DFT results

Q: What does HSE06 hybrid DFT give for Co migration by the interstitial mechanism in BN (space group F-43m) (zinc-blende, charge 0, unpaired electrons: 1)?
A: The 3D migration barrier is 0.90 eV.

Task: estimate the RPA+ on HSE06's orbitals result for Cu_i diffusion in corundum Al2O3 (charge state +1) (remark: this method missed its lab check).
Answer: E_mig (within the (0 0 1) plane) 1.99 eV

Task: estimate the HSE06 hybrid DFT result for N_i diffusion in 3C-SiC (space group F-43m, cubic) (charge state 0, unpaired electrons: 1).
Answer: 3D migration barrier 2.09 eV

Q: What does RPA+ on r2SCAN's orbitals give for As_i diffusion in zinc blende ZnTe (charge state +1) (remark: r2SCAN's gap at that k-point is only 0.30 eV in one structure, and the RPA is unsure at small gaps; this method missed its lab check)?
A: The 3D migration barrier is 0.81 eV.

Q: What does HSE06 hybrid DFT give for Sn migration by the vacancy mechanism in TiO2 (space group P42/mnm) (rutile, on Ti's site, paired with a vacancy of Ti, charge -4)?
A: The migration barrier height along [0 0 1] is 2.24 eV and the highest saddle-point energy for solute jumps is 2.24 eV.